Relaxed structures from a DFT study of a Si vacancy near the interface of Si4O5N2 on Si(001)

They can include metastable forms and reference structures, such as a clean host or a free molecule. Learned potentials proposed many of the starting structures, and made any amorphous part.

A periodic cell (H6N22O54Si153, charge -2), relaxed in HSE06:
235
Lattice="11.5491 0 0 0 11.5491 0 -0.5436 -0.5228 28.8671" pbc="T T T"
O 10.928 7.273 0.118
O 0.418 11.353 0.332
O 3.321 11.317 0.35
Si 10.324 11.41 0.532
Si 9.322 3.823 0.553
O 5.17 6.038 0.619
Si 4.964 11.255 0.635
Si 2.207 3.576 0.667
Si 4.599 7.549 0.68
Si 5.18 3.298 0.826
Si 9.501 7.444 0.98
Si 2.305 7.59 1.061
Si 1.869 11.355 1.151
Si 9.599 1.789 1.834
O 5.598 8.088 1.845
Si 9.596 9.564 1.983
Si 5.506 1.47 2.136
Si 5.492 5.239 2.055
Si 1.837 5.525 2.067
Si 9.422 5.51 2.212
Si 1.877 1.837 2.253
Si 5.573 9.673 2.305
Si 1.856 9.431 2.417
Si 7.614 1.722 3.278
Si 11.393 1.861 3.435
Si 7.435 5.592 3.424
Si 11.435 5.557 3.447
Si 7.657 9.648 3.412
Si 3.693 5.56 3.547
Si 11.377 9.452 3.547
Si 3.737 1.725 3.658
Si 3.737 9.572 3.77
Si 7.545 7.599 4.723
Si 7.629 -0.065 4.84
Si 7.542 3.646 4.762
Si 11.399 7.493 4.84
Si 11.41 11.451 4.81
Si 11.424 3.704 4.886
Si 3.748 7.516 4.908
Si 3.755 3.681 4.956
Si 3.697 11.453 5.09
Si 9.526 -0.101 6.219
Si 9.465 3.701 6.192
Si 1.782 7.532 6.217
Si 9.453 7.532 6.164
Si 5.695 7.551 6.218
Si 1.717 -0.113 6.286
Si 1.795 3.681 6.27
Si 5.703 3.664 6.266
Si 5.718 11.43 6.266
Si 9.499 9.482 7.537
Si 9.52 1.796 7.603
Si 1.8 5.628 7.612
Si 5.71 5.627 7.598
Si 9.475 5.631 7.571
Si 1.759 9.473 7.567
Si 5.679 9.477 7.591
Si 1.782 1.78 7.653
Si 5.705 1.761 7.663
Si -0.139 9.484 8.94
Si 3.703 9.491 8.903
Si 3.737 1.747 8.972
Si -0.126 1.779 9.004
Si 7.637 1.762 9.014
Si -0.14 5.639 8.962
Si 3.753 5.635 8.954
Si 7.604 5.637 8.994
Si 7.606 9.488 8.95
Si 3.712 -0.184 10.334
Si -0.112 3.704 10.332
Si 3.745 3.682 10.304
Si 7.623 3.703 10.341
Si -0.111 7.59 10.318
Si 3.716 7.599 10.296
Si 7.623 7.588 10.333
Si -0.111 -0.167 10.358
Si 7.627 -0.176 10.38
Si 5.659 7.674 11.627
Si 5.644 -0.149 11.679
Si 1.823 3.68 11.678
Si 5.675 3.707 11.654
Si 9.539 3.691 11.71
Si 1.805 7.564 11.706
Si 9.551 7.603 11.712
Si 1.811 -0.203 11.753
Si 9.558 11.323 11.778
Si 5.618 5.716 12.87
Si 5.589 1.777 13.032
Si 1.812 5.599 13.022
Si 9.661 5.656 12.995
Si 9.481 1.746 13.06
Si 1.774 1.759 13.075
Si 5.727 9.541 13.116
Si 1.853 9.436 13.18
Si 9.66 9.419 13.248
Si 7.609 5.792 14.055
Si 3.773 5.778 14.316
Si -0.172 1.673 14.439
Si 7.51 1.721 14.381
Si 3.689 1.897 14.456
Si -0.035 5.586 14.495
Si 3.836 9.447 14.51
Si 7.664 9.588 14.539
Si 0.049 9.157 14.727
Si 7.287 3.863 15.262
Si 7.717 7.523 15.639
Si 3.758 -0.073 15.748
Si -0.157 -0.284 15.797
Si 11.242 3.569 15.802
Si 3.524 3.93 15.752
Si 3.672 7.531 15.896
Si 7.643 -0.028 16.051
Si 0.578 7.16 16.398
Si 9.026 3.835 16.712
Si 5.578 4.488 16.762
Si 9.769 7.023 16.798
Si 1.769 0.251 16.948
H 1.779 1.749 16.948
Si 5.794 6.846 16.871
Si 1.508 4.512 17.031
Si 5.56 -0.022 17.264
N 9.233 5.391 17.393
Si 9.688 -0.089 17.466
O 8.257 2.739 17.761
O 1.067 8.06 17.816
O 5.303 10.134 18.149
O 6.001 3.96 18.305
N 5.605 1.345 18.409
O 9.452 10.173 18.439
O 1.919 3.775 18.492
O 6.212 6.979 18.479
N 9.72 7.556 18.493
O 10.179 1.066 18.556
Si 6.849 2.607 18.571
Si 9.551 5.925 18.945
Si 1.783 -0.013 19.26
Si 1.595 8.409 19.296
O 3.227 8.698 19.285
Si 9.342 8.898 19.427
Si 4.303 9.914 19.429
O 10.933 5.26 19.474
N 3.49 -0.103 19.587
Si 4.479 1.311 19.748
N 0.994 1.524 19.895
Si 1.872 3.083 19.95
Si 7.048 7.055 19.852
N 1.063 10.025 19.88
Si 10.83 1.32 20.03
N 7.741 8.645 20.009
O 7.334 2.319 20.089
N 8.345 5.873 20.132
O 1.186 7.108 20.308
N 3.427 2.539 20.517
Si 0.356 5.705 20.683
O 5.282 9.616 20.698
O 7.427 -0.326 20.789
O 10.313 9.051 20.778
O 10.094 2.486 20.899
O 1.293 4.345 20.918
H 6.058 6.863 20.919
O 10.603 0.021 20.962
Si 6.882 9.713 21.006
Si -0.117 10.196 21.113
Si 6.967 1.18 21.198
N 5.288 1.158 21.317
Si 8.961 5.642 21.707
Si 3.804 1.637 22.02
N 10.71 5.915 21.976
H 2.792 0.58 22.063
Si 9.195 2.652 22.25
O 8.613 4.155 22.246
O 7.926 1.644 22.421
O 8.059 6.686 22.567
O 7.165 9.256 22.559
O 0.605 10.331 22.593
Si 7.167 7.812 23.284
O 5.596 7.377 23.38
O 3.918 2.05 23.609
O 10.091 2.415 23.572
H 1.335 4.893 23.623
Si 10.933 6.191 23.659
O 10.765 7.773 24.038
Si 1.015 10.868 24.087
H 7.046 4.417 24.318
N 0.829 5.483 24.268
O 3.213 8.078 24.346
O 2.506 -0.064 24.354
O 9.639 5.567 24.436
O 0.026 0.513 24.536
Si 4.689 7.504 24.704
Si 3.577 1.048 24.878
Si 10.487 1.635 24.917
N 7.795 7.773 24.89
N 0.876 9.479 25.089
N 7.1 4.974 25.159
Si 8.369 6.12 25.278
Si 10.902 8.755 25.318
O 4.907 0.276 25.402
O 4.591 6.034 25.414
Si 2.178 8.489 25.542
O 9.777 9.899 25.467
O 9.237 0.904 25.646
N 5.356 8.631 25.823
Si 1.329 5.537 25.92
O -0.484 2.725 25.958
Si 7.039 8.844 26.022
N 7.266 10.564 26.038
O 3.05 1.957 26.113
Si 5.74 5.154 26.178
O 1.803 7.057 26.208
Si 8.901 11.005 26.278
O 2.46 4.458 26.356
Si 5.912 -0.073 26.644
O 10.908 7.895 26.683
O 2.934 9.356 26.666
N 5.099 3.684 26.798
N 8.865 6.185 26.903
Si 3.401 3.295 26.994
N -0.016 5.23 26.957
Si 4.435 9.106 27.18
O 6.459 1.305 27.298
Si -0.398 3.589 27.316
O 6.31 6.027 27.433
Si 10.46 6.5 27.381
O 7.442 8.386 27.534
Si 6.064 2.755 27.938
Si 7.641 6.808 27.93
N 5.08 10.548 27.875
O 9.229 10.988 27.871
O 0.696 2.861 28.242
O 9.845 3.552 28.233
O 4.377 7.905 28.242
O 7.414 3.418 28.524
H 1.235 7.282 28.57
N 3.184 3.005 28.713

A periodic cell (H6N22O54Si153, charge +1, net moment 1 μB), relaxed in HSE06:
235
Lattice="11.5491 0 0 0 11.5491 0 -0.5436 -0.5228 28.8671" pbc="T T T"
O 10.913 7.273 0.109
O 0.404 11.361 0.342
O 3.306 11.325 0.352
Si 9.307 3.822 0.547
Si 10.31 11.413 0.528
O 5.162 6.046 0.626
Si 4.946 11.253 0.635
Si 2.199 3.583 0.681
Si 4.584 7.554 0.687
Si 5.173 3.302 0.829
Si 9.486 7.444 0.968
Si 2.289 7.603 1.064
Si 1.855 11.365 1.154
Si 9.579 1.792 1.833
O 5.564 8.093 1.87
Si 9.575 9.569 1.975
Si 5.488 1.473 2.143
Si 5.481 5.245 2.058
Si 1.822 5.539 2.069
Si 9.406 5.515 2.205
Si 1.863 1.844 2.265
Si 5.548 9.682 2.312
Si 1.841 9.444 2.426
Si 7.593 1.734 3.28
Si 11.371 1.874 3.435
Si 7.42 5.608 3.419
Si 11.416 5.57 3.441
Si 7.637 9.665 3.411
Si 3.678 5.575 3.549
Si 11.353 9.468 3.543
Si 3.723 1.738 3.668
Si 3.717 9.594 3.785
Si 7.522 7.617 4.716
Si 11.38 -0.083 4.812
Si 7.601 -0.048 4.847
Si 7.52 3.665 4.756
Si 11.375 7.507 4.83
Si 11.398 3.721 4.881
Si 3.727 7.533 4.91
Si 3.733 3.7 4.961
Si 3.676 -0.074 5.111
Si 9.496 -0.08 6.226
Si 9.438 3.725 6.186
Si 9.429 7.549 6.152
Si 1.754 7.551 6.207
Si 5.675 7.574 6.216
Si 1.683 -0.089 6.291
Si 5.697 -0.088 6.293
Si 1.765 3.706 6.264
Si 5.684 3.694 6.265
Si 9.473 9.492 7.528
Si 9.482 1.827 7.602
Si 1.767 5.654 7.606
Si 5.686 5.655 7.599
Si 9.448 5.657 7.564
Si 1.727 9.49 7.559
Si 5.659 9.493 7.599
Si 1.737 1.812 7.653
Si 5.682 1.812 7.684
Si 3.72 5.67 8.943
Si 3.668 9.512 8.891
Si 11.377 9.502 8.932
Si 3.691 1.807 8.966
Si 7.619 1.809 9.043
Si 11.375 1.822 9.007
Si 7.582 5.668 8.994
Si 11.376 5.671 8.956
Si 7.592 9.493 8.955
Si -0.159 -0.139 10.331
Si 3.687 -0.141 10.284
Si 3.68 3.742 10.317
Si -0.169 3.752 10.34
Si -0.147 7.616 10.32
Si 3.678 7.623 10.293
Si 7.613 -0.163 10.365
Si 7.608 3.765 10.375
Si 7.602 7.598 10.358
Si 5.616 -0.152 11.623
Si 5.625 3.722 11.636
Si 5.615 7.677 11.627
Si 1.782 -0.125 11.675
Si 1.744 3.766 11.704
Si 1.764 7.602 11.71
Si 9.539 7.623 11.746
Si 9.531 -0.189 11.781
Si 9.526 3.78 11.779
Si 5.551 5.711 12.865
Si 1.75 1.81 13.027
Si 5.608 1.759 12.96
Si 9.443 1.79 13.052
Si 1.682 5.682 13.106
Si 9.644 5.744 13.137
Si 1.846 9.534 13.085
Si 5.704 9.562 13.084
Si 9.599 9.454 13.254
Si 7.519 5.816 14.068
Si 3.709 1.819 14.335
Si 3.682 5.707 14.311
Si 7.477 1.731 14.371
Si -0.186 1.775 14.387
Si 3.789 9.504 14.447
Si 7.599 9.64 14.544
Si 0.064 9.394 14.638
Si -0.073 5.787 14.827
Si 7.275 3.868 15.256
Si 7.37 7.569 15.603
Si 3.763 -0.059 15.744
Si 3.667 3.767 15.673
Si -0.195 -0.127 15.798
Si 3.571 7.549 15.78
Si 11.197 3.603 15.861
Si 7.612 0.008 16.056
Si 1.114 7.696 16.153
Si 9.357 6.979 16.699
Si 8.964 3.787 16.753
Si 5.592 4.454 16.807
H 1.829 1.752 16.935
Si 1.768 0.144 16.962
Si 1.723 3.4 16.955
Si 5.603 6.816 16.976
Si 5.553 -0.012 17.282
N 9.136 5.364 17.385
Si 9.654 -0.039 17.467
O 8.213 2.686 17.767
O 1.067 8.072 17.784
O 5.293 10.114 18.103
O 5.995 3.941 18.339
N 9.728 7.567 18.316
N 5.58 1.331 18.438
O 9.473 10.181 18.375
O 2.018 3.612 18.528
O 6.156 6.952 18.516
O 10.184 1.091 18.555
Si 6.824 2.574 18.62
Si 9.6 5.953 18.896
O 3.244 8.672 19.21
Si 1.8 -0.043 19.319
Si 1.619 8.398 19.301
Si 9.352 8.887 19.337
O 10.996 5.302 19.38
Si 4.326 9.883 19.41
N 3.502 -0.141 19.582
Si 4.491 1.267 19.813
N 0.997 1.465 19.919
Si 7.067 7.049 19.863
N 7.758 8.644 19.924
N 1.081 9.993 19.871
Si 1.896 3 20.047
Si 10.817 1.281 20.053
O 7.329 2.301 20.117
N 8.411 5.917 20.091
O 1.217 7.086 20.255
N 3.438 2.474 20.597
Si 0.365 5.691 20.662
O 10.35 8.977 20.666
O 5.317 9.58 20.653
O 7.454 -0.341 20.752
O 10.571 -0.054 20.913
O 10.121 2.453 20.92
O 1.292 4.315 20.875
H 6.097 6.855 20.94
Si 6.92 9.695 20.976
Si -0.124 10.141 21.107
Si 6.995 1.147 21.23
N 5.315 1.1 21.352
Si 8.979 5.645 21.695
N 10.732 5.9 21.942
H 2.861 0.472 22.092
Si 3.838 1.562 22.098
O 8.613 4.146 22.178
Si 9.209 2.653 22.273
O 7.959 1.618 22.434
O 8.054 6.689 22.514
O 7.206 9.231 22.509
O 0.598 10.3 22.566
Si 7.171 7.801 23.279
O 5.594 7.398 23.358
O 10.098 2.452 23.593
O 3.919 2.015 23.652
H 1.289 4.813 23.652
Si 10.938 6.181 23.652
O 10.762 7.763 24.005
Si 1 10.847 24.086
H 7.033 4.388 24.311
N 0.825 5.47 24.262
O 3.209 8.073 24.333
O 2.484 -0.076 24.358
O 9.615 5.558 24.378
O -0.001 0.499 24.475
Si 4.686 7.498 24.694
Si 3.557 1.013 24.929
Si 10.487 1.626 24.925
N 7.797 7.758 24.873
N 7.089 4.958 25.142
N 0.865 9.459 25.074
Si 8.362 6.096 25.267
Si 10.888 8.738 25.305
O 4.89 0.241 25.421
O 4.589 6.019 25.382
Si 2.175 8.476 25.535
O 9.77 9.887 25.453
O 9.232 0.892 25.631
N 5.354 8.615 25.821
Si 1.323 5.524 25.923
O -0.463 2.694 25.971
Si 7.036 8.831 26.015
N 7.26 10.552 26.034
O 3.029 1.933 26.147
Si 5.727 5.139 26.164
O 1.797 7.045 26.198
O 2.451 4.44 26.345
Si 8.895 10.993 26.272
Si 5.911 -0.089 26.659
O 10.896 7.868 26.657
O 2.93 9.347 26.656
N 5.086 3.672 26.793
N 8.859 6.158 26.888
Si 3.389 3.287 27.005
N -0.023 5.213 26.955
Si 4.429 9.095 27.179
O 6.452 1.296 27.302
Si -0.401 3.573 27.324
O 6.297 6.018 27.414
Si 10.45 6.482 27.375
O 7.451 8.368 27.52
Si 6.054 2.749 27.935
Si 7.632 6.789 27.915
N 5.076 10.534 27.884
O 9.226 10.985 27.863
O 9.832 3.538 28.227
O 4.371 7.901 28.248
O 0.686 2.856 28.264
O 7.399 3.421 28.523
H 1.211 7.304 28.577
N 3.174 3.015 28.727

A periodic cell (H6N22O54Si153, charge +2), relaxed in HSE06:
235
Lattice="11.5491 0 0 0 11.5491 0 -0.5436 -0.5228 28.8671" pbc="T T T"
O 10.93 7.271 0.108
O 0.416 11.361 0.343
O 3.317 11.325 0.354
Si 9.319 3.819 0.539
Si 10.323 11.409 0.527
O 5.169 6.044 0.625
Si 4.958 11.253 0.63
Si 2.205 3.583 0.685
Si 4.595 7.554 0.685
Si 5.176 3.297 0.831
Si 9.502 7.442 0.966
Si 2.299 7.604 1.058
Si 1.867 11.365 1.152
Si 9.591 1.791 1.828
O 5.573 8.089 1.874
Si 9.59 9.566 1.973
Si 5.498 1.469 2.143
Si 5.49 5.243 2.053
Si 1.832 5.542 2.067
Si 9.423 5.511 2.2
Si 1.873 1.843 2.265
Si 5.562 9.681 2.305
Si 1.852 9.443 2.421
Si 7.606 1.734 3.272
Si 11.38 1.874 3.431
Si 7.434 5.606 3.41
Si 11.427 5.571 3.439
Si 7.651 9.663 3.403
Si 3.688 5.579 3.542
Si 11.366 9.468 3.541
Si 3.733 1.738 3.664
Si 3.729 9.595 3.777
Si 7.532 3.663 4.748
Si 7.535 7.616 4.706
Si 11.393 -0.081 4.807
Si 7.616 -0.049 4.836
Si 11.388 7.508 4.826
Si 3.741 3.703 4.949
Si 11.407 3.72 4.877
Si 3.739 7.535 4.9
Si 3.687 -0.075 5.103
Si 9.44 7.551 6.144
Si 9.508 -0.08 6.219
Si 5.69 3.697 6.249
Si 9.446 3.724 6.182
Si 1.768 7.555 6.199
Si 5.687 7.577 6.202
Si 1.697 -0.086 6.283
Si 5.712 -0.088 6.275
Si 1.776 3.709 6.255
Si 1.741 9.493 7.549
Si 9.486 9.493 7.52
Si 1.756 1.815 7.641
Si 9.497 1.824 7.6
Si 1.78 5.657 7.594
Si 5.694 5.657 7.582
Si 9.46 5.658 7.554
Si 5.67 9.496 7.582
Si 5.689 1.812 7.662
Si -0.159 5.673 8.944
Si 3.733 5.67 8.931
Si -0.157 9.509 8.921
Si 3.683 9.521 8.877
Si 7.598 9.501 8.939
Si -0.151 1.822 8.996
Si 3.709 1.801 8.954
Si 7.615 1.817 9.023
Si 7.587 5.672 8.976
Si 7.604 -0.155 10.342
Si -0.142 -0.136 10.322
Si 3.685 -0.142 10.284
Si 3.717 3.735 10.297
Si -0.136 3.754 10.325
Si -0.139 7.62 10.303
Si 3.69 7.63 10.27
Si 7.61 7.601 10.335
Si 7.63 3.773 10.357
Si 5.611 -0.137 11.62
Si 5.654 3.721 11.63
Si 5.619 7.689 11.611
Si 1.787 -0.135 11.694
Si 9.521 -0.149 11.732
Si 1.79 3.741 11.678
Si 9.55 3.778 11.748
Si 1.781 7.608 11.683
Si 9.539 7.634 11.722
Si 5.64 5.728 12.848
Si 1.759 1.808 13.039
Si 5.635 1.767 12.965
Si 9.458 1.802 13.04
Si 1.783 5.673 13.038
Si 9.696 5.74 13.092
Si 1.808 9.505 13.104
Si 5.7 9.559 13.075
Si 9.537 9.505 13.177
Si 7.596 5.807 14.071
Si 3.731 1.844 14.328
Si 3.744 5.705 14.313
Si 7.508 1.732 14.376
Si -0.187 1.78 14.396
Si 3.754 9.574 14.465
Si 7.584 9.669 14.535
Si -0.06 9.459 14.568
Si 0.044 5.702 14.662
Si 7.321 3.865 15.262
Si 7.543 7.588 15.577
Si 3.703 3.781 15.689
Si 4.085 7.583 15.661
Si -0.237 -0.115 15.816
Si 3.77 -0.007 15.763
Si 11.216 3.622 15.849
Si 7.614 0.013 16.072
Si 0.091 7.695 16.183
Si 8.995 3.863 16.775
Si 5.644 4.427 16.818
Si 1.75 0.158 16.938
H 1.809 1.768 16.9
Si 1.738 3.415 16.945
Si 9.455 7.131 16.856
Si 5.835 6.759 16.992
Si 5.559 -0.006 17.296
N 9.171 5.454 17.382
Si 9.629 -0.065 17.524
O 1.019 8.053 17.578
O 8.252 2.763 17.802
O 5.277 10.11 18.086
N 5.595 1.332 18.445
O 6.006 3.931 18.358
O 9.415 10.165 18.444
O 2.034 3.618 18.513
O 6.246 6.965 18.536
N 9.695 7.578 18.519
O 10.158 1.079 18.585
Si 6.855 2.574 18.641
Si 9.555 5.929 18.961
Si 1.528 8.393 19.145
O 3.162 8.69 19.065
Si 1.773 -0.035 19.288
O 10.944 5.231 19.393
Si 4.27 9.87 19.366
Si 9.306 8.913 19.485
N 3.477 -0.138 19.555
Si 4.482 1.263 19.815
N 1.015 9.99 19.787
N 0.988 1.48 19.893
Si 7.067 7.019 19.949
Si 1.898 3.009 20.035
N 7.718 8.624 20.042
Si 10.812 1.297 20.075
O 7.349 2.27 20.131
N 8.361 5.84 20.139
O 1.144 7.084 20.115
N 3.434 2.477 20.588
Si 0.341 5.684 20.633
O 5.235 9.548 20.628
O 7.399 -0.369 20.78
O 10.319 9.021 20.785
O 10.109 2.468 20.935
O 1.299 4.332 20.851
O 10.598 -0.028 20.953
H 6.027 6.801 20.954
Si 6.825 9.684 21.029
Si -0.102 10.158 21.122
Si 6.981 1.131 21.252
N 5.299 1.099 21.354
Si 8.969 5.625 21.742
N 10.73 5.9 21.937
H 2.837 0.492 22.088
Si 3.825 1.572 22.1
O 8.6 4.134 22.238
Si 9.203 2.64 22.3
O 7.955 1.598 22.449
O 8.048 6.72 22.502
O 0.681 10.31 22.543
O 7.089 9.241 22.569
Si 7.143 7.791 23.305
O 5.584 7.331 23.38
O 10.107 2.433 23.602
O 3.92 2.024 23.653
H 1.274 4.787 23.66
Si 10.949 6.187 23.651
O 10.776 7.767 24
Si 1.033 10.844 24.084
H 7.038 4.378 24.328
N 0.831 5.469 24.259
O 3.213 8.061 24.339
O 2.513 -0.081 24.364
O 9.61 5.57 24.36
O 0.017 0.486 24.463
Si 4.681 7.477 24.714
Si 3.576 1.018 24.934
Si 10.51 1.611 24.932
N 7.797 7.755 24.883
N 0.877 9.457 25.068
N 7.092 4.959 25.151
Si 8.366 6.095 25.273
Si 10.9 8.739 25.303
O 4.916 0.257 25.419
O 4.58 6.011 25.423
O 9.778 9.882 25.45
Si 2.18 8.47 25.54
O 9.255 0.884 25.643
N 5.357 8.612 25.821
Si 1.33 5.518 25.923
O -0.431 2.68 25.969
Si 7.04 8.829 26.023
N 7.271 10.549 26.038
O 3.04 1.928 26.153
Si 5.734 5.134 26.181
O 1.8 7.039 26.201
O 2.454 4.431 26.347
Si 8.907 10.985 26.275
Si 5.927 -0.086 26.66
O 10.908 7.865 26.654
O 2.933 9.341 26.662
N 5.095 3.664 26.801
N 8.871 6.158 26.89
Si 3.397 3.284 27.009
N -0.018 5.206 26.953
Si 4.435 9.096 27.178
O 6.473 1.292 27.314
Si -0.393 3.565 27.32
O 6.31 6.011 27.429
Si 10.463 6.48 27.374
O 7.455 8.367 27.527
Si 6.063 2.742 27.942
Si 7.644 6.788 27.919
N 5.082 10.537 27.88
O 9.236 10.97 27.866
O 9.825 3.522 28.203
O 0.682 2.855 28.279
O 4.385 7.906 28.253
O 7.397 3.424 28.543
H 1.222 7.305 28.571
N 3.178 3.012 28.731
